Calculated properties

Crystal & Space group & System & Method & Remark & Result \\
\hline
NH2/NH-terminated β-Si3N4(0001) (6.0 NH2 nm⁻², 6.0 NH nm⁻²) & - & band of the N-H stretch of hydrogen-bonded NH2 bonded to two Si (the higher in wavenumber of 2 such; one mode per cell) at the reacting site before the step N-MoF5* + NH3 → N-MoF4(NH2)* + HF (earlier: MoF6 binds at N-H and loses F as HF; one surface proton had also moved), slab model with a cell area of 1.5 nm² & r2SCAN+rVV10 & such values missed their lab check in r2SCAN+rVV10 & vibrational frequency in the harmonic approximation 3002 1/cm; harmonic wavenumber after deuteration (H → D) 2193 1/cm \\
amorphous Ga-Zn oxide (Ga:Zn = 2:1) & - & O atom (neighbours Ga at 1.80 Å (which has 4 O), Zn at 1.90 Å (3 O), Zn at 1.93 Å (4 O); 2.47 Å from the defect) at interstitial H (charge -1; as H on metal; nearest metals Zn at 1.6 Å, Zn at 1.7 Å, Zn at 2.4 Å, Zn at 2.8 Å and Ga at 3.5 Å) & DFT-r2SCAN & not checked against measurements; a learned potential made the glass; usually not the lowest form at this charge; includes a lasting rearrangement of the glass; without the cell's charged background, about 0.2 eV higher per unit of positive charge; with the core hole its sign may differ & initial-state O 1s core-level binding energy shift relative to the O average in the defect-free film -0.38 eV; initial-state chemical shift of the O 1s XPS binding energy from the same atom's defect-free value -0.46 eV \\
amorphous phase of In-Ga-Zn-O with 2:2:1 cation stoichiometry & - & O atom (bonded to 3 In and 1 Ga; 3.80 Å from the defect) at interstitial H (charge -1; as a hydroxyl; nearest metals Ga at 2.7 Å, Zn at 2.7 Å, In at 2.9 Å, In at 2.9 Å and In at 3.1 Å) & DFT-r2SCAN & such values missed their lab check; a learned potential made the glass; metals trap two of the electrons, and in HSE06 such forms are almost never as stable as charge +1 & ¹⁷O C_Q 2.55 MHz; quadrupolar asymmetry parameter η_Q 0.36 \\
aqueous equilibrium [CeF4(H2O)2]⁻ + F⁻ ⇌ [CeF5]²⁻ + 2 H2O & - & - & ωB97M-V/C-PCM//B3LYP-D4 with no outer waters & the same calculation in ωB97M-V/SMD missed its lab check & log stability constant (log₁₀ K) at 25 °C 10.3 \\
amorphous HfO2 between TiN(001) electrodes with 5.2 more O per nm² & - & C on O's site (in the electrode's outer plane; nearest its centre are C at 0.0 Å, N at 1.4 Å and Ti at 2.1 Å) in a stack & PBEsol on r2SCAN geometries & atoms' shifts narrowly missed their lab check; one small model of the interface; the stack has a lower, rebuilt form; includes a wider rearrangement of the stack; atoms move off their sites & defect-induced N 1s core-level binding-energy shift without final-state effects, for an individual atom 1.4 Å from the defect centre 0.41 eV; initial-state Ti 2p BE shift due to the defect for the atom with the lower of 2 distinct values 2.1 Å from its center -0.19 eV; defect-induced chemical shift of the titanium 2p binding energy (initial state, one atom, higher-valued of 2 environments at 2.1 Å from the defect centre) -0.03 eV; initial-state Ti 2p core-level shift (CLS) in binding energy due to the defect for a single atom at 2.2 Å from its centre (3rd highest in value of 3 inequivalent sites there) -0.23 eV; initial-state contribution to the defect-induced Ti 2p binding-energy shift ΔE_B of an individual atom 2.2 Å from the defect center (algebraically 2nd highest of 3 distinct shifts at that distance) -0.14 eV; defect-induced ΔE_B(Ti 2p) (initial state, one atom 2.2 Å from the defect center, highest of 3 distinct values there) -0.05 eV \\
CO2 adsorbed on silicon (100)-(2×1) terminated with one H per dimer atom & - & coverage 0.85 per nm², reacted: 1 of its O on 1 Si, its C on 1 Si, inserted into a surface bond, and in the surface 1 Si-Si bond opened & HSE06-D3//r2SCAN+rVV10 & not checked against measurements; other products may be lower & ΔE_ads, reactive, from the gas phase (exothermic < 0) -0.30 eV \\
thermal ALD of IrAl on Al/Ir-terminated IrAl(110) using Ir(acac)3 followed by AlH(CH3)2 & - & doses: 10 Pa for 2 s then 100 Pa for 10 s, with 5 s purges, acac: acetylacetonate & a mean-field microkinetic model on optB88-vdW//rev-vdW-DF2 (worse than guessing on published processes) & this model missed its lab check; the model has no sink for the precursor's carbon, so any that stays limits growth; no growth of IrAl, with solid C favoured; that may be false, as this functional puts deposition too far uphill & net Al loading per cycle at T = 100 °C 0.00 atoms/nm²; net Ir loading per cycle at T = 100 °C 0.00 atoms/nm²; net Al loading per cycle at T = 200 °C 0.00 atoms/nm²; net Ir loading per cycle at T = 200 °C 0.00 atoms/nm² \\
wurtzite Zn0.67Mg0.33O:Al with 12.5% cation-site substitution and 6.25% of cation sites vacant for charge compensation & - & zero stress, one Zn23Mg16Al6O48 special quasirandom structure (SQS), single-domain & DFT-HSE06 & not checked against measurements & elastic stiffness C11 192 GPa; elastic stiffness C12 101 GPa; elastic stiffness C13 86 GPa; elastic stiffness C33 161 GPa; elastic stiffness C44 47 GPa \\
gaseous SnMeF & - & name: fluoro(methyl)tin & ωB97M-V without VV10//ωB97X-D3(BJ) & not checked against measurements & isotropic static electronic polarizability 8.39 Å³ \\
(3-aminopropyl)triethoxysilane adsorbed on Mo(110), with half a layer of O in threefold hollows (2×1) & - & coverage 0.55 per nm², intact & vdW-DF2 & not checked against measurements & E_slab+ads − E_slab − E_ads,free -1.73 eV \\
(benzene)(1,3-cyclohexadiene)ruthenium adsorbed on α-cristobalite SiO2(101) with 2.4 OSiMe3 and 2.4 OH per nm² & - & coverage 0.61 per nm², intact & RPBE-D3//r2SCAN+rVV10 & not checked against measurements; one of several forms of this termination & E_slab+ads − E_slab − E_ads,free -0.57 eV \\
hydrogenated amorphous silicon carbide (SiC:H) with 42% H (modelled as Si40C44H60) & - & one Ar atom, at one cell's lowest site, centred 2.14 Å from the nearest atom of the undisturbed glass, closest contact Ar to H 2.22 Å & rev-vdW-DF2 on r2SCAN+rVV10 geometries & not checked against measurements; the glass is a bond-switching model & insertion energy (from the gas phase, negative when bound) 0.44 eV \\
amorphous Al2O3 film on a β-Ga2O3(-201) substrate & - & mean line of the regular O atoms inside the amorphous Al2O3 in a stack & PBEsol ΔSCF on HSE06 geometries & one small model of the interface; the glass has partly ordered; includes this model's interface dipole & core-level O 1s binding energy (from the valence band maximum of β-Ga2O3, calibrated to one measured line) 528.99 eV \\
SiCl(CH3)3 + AlH3 → SiHCl(CH3)2 + AlH2(CH3) (gas-phase ligand exchange) & - & - & ωB97X-D3(BJ) & - & molar reaction entropy Δ_rS at T = 298 K and p = 1 bar 36.3 J/(mol K); zero-point vibrational energy contribution to the heat of reaction 2.6 kJ/mol \\
interstitial H in amorphous In-Ga-Zn oxide (In:Ga:Zn = 3:2:1) & - & 174-atom sample no. 4, Fermi level at the conduction band minimum, against ½H2 & HISS & a learned potential made the glass; not checked against measurements & ΔE_f of the most stable configuration among the sites, q = +1 -1.06 eV; E_form at the most stable site (q = -1, hydride only for q = -1) 0.31 eV; ΔE_f of OH adjacent to two trapped electrons at its lowest-energy site (q = -1) 0.02 eV \\
monoclinic InGaZnO4 & P2/m, #10 & Ir atom occupying a Ga lattice site (IrGa), Ga and Zn ordered in rows, charge +1, spin 1/2, about Cs symmetry, nucleus: In with 6 O at 2.16 to 2.23 Å, 5.0 Å from the atom with the most spin, mean of 2 alike & DFT-HSE06 & - & e²Qq/h of ¹¹⁵In 187 MHz; electric field gradient asymmetry parameter 0.46; ∫(ρ↑ − ρ↓) dV over the atom's Voronoi cell 0.000 electrons \\
gas-phase reaction BMe2Br → BMeBr + Me & - & - & a collision-limit estimate on r2SCAN-D4//PBE0-D3(BJ) & not checked against measurements & log10 of the upper limit to the high-pressure-limit rate constant (s⁻¹) at 200 °C -26.0; log10 of the upper limit to the high-pressure-limit rate constant (s⁻¹) at 300 °C -18.2; log10 of the upper limit to the high-pressure-limit rate constant (s⁻¹) at 400 °C -12.7 \\
B_Al + O_N complex at the (11-20)-plane 180° domain wall in wurtzite AlN & - & migration of an armchair inversion boundary held planar, one defect pair per 107 Å² of wall, overall charge +1, nonpolar parent-cell positions (0.333, 0.667, 0) and (-0.333, 0.333, 0) & HSE06 on r2SCAN+rVV10 geometries & not checked against measurements; uncorrected for its images' field, which can attract the wall & overall energy barrier for the domain wall to pass the defect, easier direction 2.676 eV; overall barrier to wall passage through the defect, higher-barrier direction 2.904 eV \\
bimolecular gas-phase addition step NH3 + MoOCl3 → Mo(NH2)(OH)Cl3 & - & - & transition-state theory with Eckart tunneling on PBE0-D3(BJ)//ωB97X-D3(BJ) & not checked against measurements; may be far slower at low pressure; the pair may be trapped as a complex & base-10 logarithm of the limiting high-pressure rate constant k_∞ in cm³ molecule⁻¹ s⁻¹ at 100 °C -26.5; base-10 logarithm of the limiting high-pressure rate constant k_∞ in cm³ molecule⁻¹ s⁻¹ at 200 °C -24.1; base-10 logarithm of the limiting high-pressure rate constant k_∞ in cm³ molecule⁻¹ s⁻¹ at 300 °C -22.3; base-10 logarithm of the limiting high-pressure rate constant k_∞ in cm³ molecule⁻¹ s⁻¹ at 400 °C -21.1 \\
V_O near the SiO2/GaN(1-100) interface & - & layer: amorphous SiO2, distance from interface 2: 1.4 Å, bonded atoms: 2 Si & DFT-HSE06 & one site in one model & total spin magnetic moment (q = 0) 0.00 Bohr magnetons; closest Si–Si distance across the vacancy at charge 0 2.48 angstrom \\
fluorinated In2O3(111) surface of the bixbyite phase at a F coverage of 3.4 nm⁻² & - & top In atom (originally bonded to 3 O and 3 F) carrying 3 hfac (the surface has 3 F fewer), in-plane supercell area: 1.78 nm2 & r2SCAN+rVV10 & a state may be metastable & Bader charge on In 2.21 e; combined Bader charge of the ligands -2.36 e; Δz(In), outward positive 1.93 angstrom; shortest In-surface bond distance, d_min 2.08 angstrom; remaining back-bond count of the In atom to the surface 3 \\
single He atom on a freestanding 1H-MoS2 monolayer with one S vacancy in the top surface & - & - & transition-state theory on HSE06-D3(BJ) on r2SCAN+rVV10 geometries & not checked against measurements; rough, by a factor of ten or more; no tunnelling & per-pore rate of crossing the membrane barrier as log₁₀(r/s⁻¹), from the free gas at 25 °C and 1 bar -81.2; per-pore rate of crossing the membrane barrier as log₁₀(r/s⁻¹), from the free gas at 400 °C and 1 bar -32.3 \\
gas-phase reaction Ge(nBu)Cl3 → GeHCl3 + C4H8 & - & C4H8: 1-butene & transition-state theory on ωB97M-V//PBE0-D3(BJ) & not checked against measurements & log10(k∞/s⁻¹) at 200 °C -23.0; log10(k∞/s⁻¹) at 300 °C -16.7; log10(k∞/s⁻¹) at 400 °C -12.2 \\
amorphous HfO2 with 6.7 OH per 100 Å² of surface & - & reaction C5H13O3Si* + H2 → C5H14O3Si + H* at a full inhibitor layer of trimethoxy(propyl)silane (bound by Si(nPr)(OMe)3 + H* → SiC5H13O2* + CH4O; 2.5 per nm²), 1.19 nm² periodic slab model & rev-vdW-DF2//r2SCAN+rVV10 & r2SCAN+rVV10 missed its lab check on layers' densities and losses; a higher saddle may lie on the way; an approximate top, which may be no true saddle; an unconfirmed saddle; one patch of a glass that a learned potential made; the reference surface relaxed to a lower form; the saddle may be that of another motion & E_TS − E_IS, with the adsorbed state as initial state (IS) 1.62 eV; transition-state energy referenced to the reactants at infinite separation 1.57 eV \\